Formula & Space group & System & Method & Remark & Result \\
\hline
Si(100)-(2×1), with one Cl on each dimer atom & - & AsH3 adsorbed, 1.18 nm² cell, gas at 10 Pa & transition-state theory on ωB97M-V//r2SCAN+rVV10 & not checked against measurements & log10 of the equilibrium fractional coverage by the intact molecule at 250 °C, ignoring reactions -8.8 \\
OH-terminated amorphous HfO$_{2}$ (6.7 OH nm⁻²) & - & reaction [C5H7O2]* + Hf(NMe2)4 → NMe2* + [C5H7O2]Hf(NMe2)3* (Hf(NMe2)4 = tetrakis(dimethylamido)hafnium) at a full inhibitor layer of acetylacetone (enol) (bound by Hacac + OH* → C5H7O2* + H2O; 3.3 per nm²), less one molecule per cell,, 1.19 nm² supercell, gas pressure 10 Pa & transition-state theory on optB88-vdW//r2SCAN+rVV10 & not checked against measurements; from a constrained structure, not a true saddle; one patch of a glass that a learned potential made; the constraint may raise the top; with estimated vibrations & log10 of the rate constant from the adsorbed state in s⁻¹ at 250 °C -10.0 \\
Ti/C co-substituted wurtzite Al$_{0.67}$Sc$_{0.33}$N (8.33% of cation sites Ti, 8.33% of anion sites C) & - & zero external stress, random alloy modelled by one Al$_{28}$Sc$_{16}$Ti$_{4}$C$_{4}$N$_{44}$ SQS, no domain walls & DFT (r2SCAN) & the same calculation in r2SCAN+rVV10 missed its lab check & d33 28.9 pm/V; d31 -10.0 pm/V; d15 -1.6 pm/V; clamped-film piezoelectric coefficient d33,f along c 14.80 pm/V \\
interstitial B at the metastable form of the coincidence interface of Al-terminated θ-CuAl2(001) with N-terminated WC-type TaN(0001) & - & interfacial solute density of one atom per 1.08 nm², 3:15 surface cells in coincidence at 15°, TaN side strained by 0.1% and -3.7% & DFT (r2SCAN) & this method missed its lab check; an idealized interface, with no sites tried inside the TaN; the clean interface may be only metastable; a lower structure may exist; the fracture surfaces are metastable; the conductor would break within itself first & Rice-Wang change in work of separation per solute atom, solute on the CuAl$_{2}$ fracture surface (negative if embrittling) -0.26 eV; segregation-induced change in W$_{sep}$ per unit area (solute staying on the CuAl$_{2}$ fracture surface) -0.04 J m-2 \\
elementary step IrO(CH$_{2}$CHCH$_{2}$)* + * → Ir(CH$_{2}$CHCH$_{2}$)* + O* on Ir(211) & - & - & rev-vdW-DF2 & this method puts whole depositions too far uphill & ΔE of reaction with adsorbates at infinite separation -0.71 eV \\
SiH$_{2}$Cl$_{2}$ + SiH$_{4}$ → SiH$_{3}$SiH$_{2}$Cl + HCl (silylation, gas phase) & - & - & transition-state theory with Eckart tunneling on PBE0-D3(BJ)//ωB97X-D3(BJ) & not checked against measurements & base-10 logarithm of the limiting high-pressure rate constant k$_{∞}$ in cm³ molecule⁻¹ s⁻¹ at 100 °C -41.8; base-10 logarithm of the limiting high-pressure rate constant k$_{∞}$ in cm³ molecule⁻¹ s⁻¹ at 200 °C -35.6; base-10 logarithm of the limiting high-pressure rate constant k$_{∞}$ in cm³ molecule⁻¹ s⁻¹ at 300 °C -31.5; base-10 logarithm of the limiting high-pressure rate constant k$_{∞}$ in cm³ molecule⁻¹ s⁻¹ at 400 °C -28.6 \\
rutile TiO2 with 1 Sn for Ti in 8 formula units & - & (001) film at 0% biaxial strain, space group C2/m, the ideal rutile cell's axes a ≤ b & r2SCAN+rVV10 & not checked against measurements; from finite fields, so perhaps 2-3% low & ε$_{∞}$ along a 5.88; optical dielectric constant along the b axis 5.88; optical dielectric constant along the c axis 6.91 \\
thermal ALD of Rh on Rh(211) using sequential exposures to Rh(acac)(CO)$_{2}$, O$_{2}$ and H$_{2}$ & - & doses: 10 Pa for 2 s then 100 Pa for 10 s then 100 Pa for 10 s, with 5 s purges, acac: acetylacetonate & a mean-field microkinetic model on optB88-vdW//rev-vdW-DF2 (worse than guessing on published processes) & this model missed its lab check; every site acts as a step edge in the model; the precursor already loosens a ligand as it lands; the model has no sink for the precursor's carbon, so any that stays limits growth; saturation is unsure, as dense layers rebuild the surface; self-limited growth & net Rh loading per cycle at T = 100 °C 2.0 atoms/nm²; net Rh loading per cycle at T = 200 °C 3.8 atoms/nm²; net Rh loading per cycle at T = 300 °C 3.8 atoms/nm²; net Rh loading per cycle at T = 400 °C 4.3 atoms/nm² \\
Nb & No. 229 & off-center substitutional H at the Nb site & LAK + defect scattering theory & - & residual resistivity increase per at.% of defects, dilute limit 5.49 μΩ cm per at.% \\
alpha-Al2O3 & R-3c & Mg on Al's site next to a vacancy of O, in its lowest form at each charge & DFT (r2SCAN) & the supercell may bias an open shell's anisotropy; not checked against measurements & P$_{min}$ (q = 0), lowest principal value of the elastic dipole tensor P$_{ij}$ (P > 0 for expansion) 3.5 eV; intermediate principal elastic dipole component, charge 0 (sign convention: positive = expansive) 4.8 eV; largest principal value of the elastic dipole tensor in charge state 0 (positive for lattice expansion) 8.0 eV \\
the reaction Zn(C2H5)F* → ZnF* + C2H5* on Mo(110) & - & - & harmonic transition-state theory on rev-vdW-DF2 & this method missed its lab check on barriers & log10 of the forward rate constant in s⁻¹ at 200 °C 12.1; log10 of the forward rate constant in s⁻¹ at 300 °C 12.2; log10 of the forward rate constant in s⁻¹ at 400 °C 12.3; log10 of the reverse rate constant in s⁻¹ at 300 °C, per site at unit coverages 4.4; log10 of the reactive sticking coefficient at 300 °C 0.0 \\
β-Si$_{3}$N$_{4}$ & - & Se substituting for N (SeN), N site at Wyckoff 2c (3-fold axis), q = +1, without phonon–carrier scattering, orientational average & r2SCAN + T-matrix and Boltzmann transport & this method missed its lab check on dopants that give free carriers; the defect's scattering is probably a little low; this method makes the pure crystal's conductivity far too high; a defect's relative effect may be much too large & defect density threshold for 10% suppression of κ$_{ph}$ at room temperature 3.6e+18 cm^-3; defect density threshold for 50% suppression of κ$_{ph}$ at room temperature 6.4e+19 cm^-3 \\
ordinary-density a-SiO$_{2}$ constructed with a bond-switching algorithm & - & one Ar atom, at the bottleneck of one simulation cell, within a ring of 7 Si and 7 O, centered 2.33 Å from the nearest atom of the unperturbed glass, shortest contact Ar···O 2.58 Å & rev-vdW-DF2 on r2SCAN+rVV10 geometries & the same calculation in r2SCAN+rVV10 missed its lab check on average over such films; the glass is a bond-switching model & overall permeation barrier along the optimal minimum-energy path (MEP) through the glass, referenced to the isolated gas species 0.94 eV; bottleneck energy of the easiest diffusion path through the glass, relative to the most stable site 1.15 eV \\
wurtzite GaN & P63mc & vacancy of Ga next to interstitial F, charge -1, spin 1/2, about C1 symmetry, nucleus: Ga with 4 N at 1.92 to 1.96 Å, 1.92 Å from the atom with the most spin & PBEsol on HSE06 geometries & the isotropic part lacks core polarization & gallium-69 contact hyperfine constant -77.1 MHz; Ga-69 dipolar hyperfine constant A$_{dip}$ (A∥ = A$_{iso}$ + 2A_dip) 1.19 MHz \\
CH2NH adsorbed on Si-terminated C54-TiSi2(111) & - & - & r2SCAN+rVV10//rev-vdW-DF2 & the same calculation in rev-vdW-DF2 missed its lab check & adsorption energy, with more negative values meaning stronger binding -1.94 eV; ΔE$_{form}$ with CH$_{4}$, NH$_{3}$ and H$_{2}$ gases as the energy reference 0.74 eV \\
gas-phase dissociation Si(vinyl)⁺ → Si⁺ + C2H3 & - & - & ωB97M-V//ωB97X-D3(BJ) & not checked against measurements & energy change on dissociation at 0 K 4.84 eV \\
gas-phase dissociative electron attachment e⁻ + GeCl3(acac) → GeCl3 + acac⁻ & - & acac: acetylacetonato & PBE0-D3(BJ)//ωB97X-D3(BJ) & not checked against measurements & 0 K thermochemical limit for the reaction 0.18 eV \\
an isolated pair of neutral B and Sb atoms & - & lowest electronic state found & scalar-relativistic r2SCAN & - & energy of the highest occupied orbital at an internuclear distance of 0.125 Å -1.52 eV; energy of the highest occupied orbital at an internuclear distance of 0.15 Å -5.79 eV; energy of the highest occupied orbital at an internuclear distance of 0.2 Å -8.15 eV; energy of the highest occupied orbital at an internuclear distance of 0.25 Å -7.94 eV; energy of the highest occupied orbital at an internuclear distance of 0.3 Å -7.28 eV; energy of the highest occupied orbital at an internuclear distance of 0.35 Å -6.82 eV \\
InCl$_{2}$(PH$_{3}$) → InCl$_{2}$ + PH$_{3}$ (gas phase) & - & - & B2GP-PLYP-D3(BJ)//ωB97X-D3(BJ) & not checked against measurements & bond cleavage energy at 0 K 0.49 eV \\
gas-phase dissociative ionization e⁻ + GeH2(iBu) → GeH2 + iBu⁺ (rearranged) + 2 e⁻ & - & - & B2GP-PLYP-D3(BJ)//ωB97X-D3(BJ) & not checked against measurements & 0 K thermochemical limit for the reaction 8.56 eV \\
clean NiSi(010) slab (Miller indices referred to the Pnma cell with b shortest) & - & Br atom (bonded to H, and to Ni of the surface) of intact adsorbed HBr, adsorbed at a surface density of 0.89 × 10¹⁴ per cm² & r2SCAN+rVV10 & the thin slab distorts; the surface is metastable, as it has a lower form; at best metastable, as a reacted form is lower & internuclear distance of the bromine-hydrogen bond 1.43 angstrom; bromine–nickel bond distance to the surface 2.58 angstrom; vertical offset Δz from the highest non-H atom of the pre-adsorption surface 2.6 angstrom \\
gas-phase dissociation HfCp(NMe2)⁺ (rearranged) → Hf(NMe2)⁺ + Cp & - & - & ωB97M-V//ωB97X-D3(BJ) & not checked against measurements & energy change on dissociation at 0 K 4.54 eV \\
Fe–Sr pair (neutral atoms, isolated) & - & lowest state found, a positive value means Sr is the positive end of the dipole & scalar-relativistic r2SCAN & - & electric dipole moment at an internuclear distance of 2 Å 5.02 D; electric dipole moment at an internuclear distance of 2.2 Å 4.84 D; electric dipole moment at an internuclear distance of 2.4 Å 0.93 D \\
gaseous pyrrolidine & - & - & binary-encounter-Bethe (BEB) theory on Hartree-Fock orbitals with an ωB97M-V threshold & not checked against measurements & rate coefficient for ionization by electron impact (Maxwell–Boltzmann distribution, k_BT_e = 2 eV) 2.7e-16 m³/s; rate coefficient for ionization by electron impact (Maxwell–Boltzmann distribution, k_BT_e = 3 eV) 2.2e-15 m³/s; rate coefficient for ionization by electron impact (Maxwell–Boltzmann distribution, k_BT_e = 5 eV) 1.5e-14 m³/s; rate coefficient for ionization by electron impact (Maxwell–Boltzmann distribution, k_BT_e = 10 eV) 8e-14 m³/s \\
AlAs & F-43m & Mn on Al's site at the antiphase boundary on (110), after sliding sideways from the ideal structure, charge -1 & HSE06 on r2SCAN geometries & not checked against measurements; the reference site may not be converged & E$_{seg}$ at the site nearest the fault plane, negative for binding 0.463 eV; E$_{seg}$ at the most stable site near the fault, negative for binding -0.093 eV \\
a-In-Zn-O (cation ratio In:Zn = 1:2) & - & In atom (bonded to 4 O and 1 H; to 5 O without the defect; 1.87 Å from the defect) at an O vacancy holding two H (charge +2; as one H on metal and a hydroxyl; the missing O was bonded to 2 In and 2 Zn; nearest metals Zn at 2.0 Å, In at 2.1 Å, In at 2.6 Å, Zn at 3.0 Å and Zn at 3.0 Å) & DFT (r2SCAN) & not checked against measurements; a learned potential made the glass; without the cell's charged background, about 0.2 eV higher per unit of positive charge; with the core hole its sign may differ & initial-state In 1s core-level shift (CLS) from the mean In binding energy in the defect-free film 0.90 eV; initial-state contribution to the In 1s binding energy shift, referenced to the same atom with no defect present 0.66 eV \\
CrB-type NiB & - & - & DFT (PBEsol) & not checked against measurements & λ$_{ep}$ 0.223; λ$_{tr}$ (∥ a) 0.239; transport e-ph coupling strength in the b direction, λ$_{tr}$,b 0.268; transport electron-phonon coupling strength λ$_{tr}$ for current along c 0.282; logarithmically averaged phonon energy ħω_log 31.8 meV \\
dissociation of adsorbed CH$_{2}$OH into adsorbed HCHO and an adsorbed H atom on Si-terminated IrSi(011) (axes b < a < c) & - & - & harmonic transition-state theory on RPBE//rev-vdW-DF2 & - & log10 of the forward rate constant in s⁻¹ at 200 °C 8.7; log10 of the forward rate constant in s⁻¹ at 300 °C 9.3; log10 of the forward rate constant in s⁻¹ at 400 °C 9.8; log10 of the reverse rate constant in s⁻¹ at 300 °C, per site at unit coverages 2.9 \\
aqueous cleavage of the Si-O bond of Si(OH)3-OAl(OH)3⁻ (a cluster model of a silicate of Al) by acid hydrolysis with H3O⁺ & - & associative pathway, 3 additional explicit waters, etchant concentration 1 mol/L & r2SCAN-D4/SMD//B3LYP-D4 & this method missed its lab check; includes the metal's uptake of water; the metal may hold too few waters; forms with a further bridge, which can be much lower, were left out & G(reactant complex) − G(separated reactants) at 25 °C -29.5 kJ mol⁻¹; Gibbs free energy of the first intermediate (adduct) relative to the separated reactants at 25 °C 40.9 kJ mol⁻¹; ΔG(separated reactants → TS2) at 25 °C with 2 H transfers in TS2 49.6 kJ mol⁻¹; ΔG(IM2) relative to isolated reactants (adduct, T = 25 °C) 41.3 kJ mol⁻¹; ΔG$_{PC}$ relative to isolated reactants (T = 25 °C) -4.4 kJ mol⁻¹ \\
TiRe & No. 221 & - & LAK & not checked against measurements & Fermi surface area (both spin channels included) 49.3 Å⁻²; v$_{F}$ (Fermi-surface average) 7.34 ×10⁵ m/s; density of states at the Fermi level 0.780 states/(eV atom) \\
wurtzite AlN with Be on 12.5% of the cation sites and Hf on 12.5% of the cation sites & - & stress-free, one quasi-random Al36Be6Hf6N48 cell, single domain & DFT (r2SCAN) & not checked against measurements & 33 component of the piezoelectric stress tensor e 2.24 C/m2; 31 component of the piezoelectric stress tensor e -0.74 C/m2; 15 component of the piezoelectric stress tensor e -0.18 C/m2; e31,f piezoelectric coefficient of a substrate-clamped film -1.74 C/m2 \\
splitting of Al(CH$_{3}$)$_{3}$Cl* into Al(CH$_{3}$)$_{2}$Cl* and CH$_{3}$* on the Al$_{3}$Ti(110) surface with aluminum as the outermost layer & - & - & harmonic transition-state theory on rev-vdW-DF2 & this method missed its lab check on barriers; an adsorbate has partly split & log10 of the reverse rate constant in s⁻¹ at 300 °C, per site at unit coverages 5.7 \\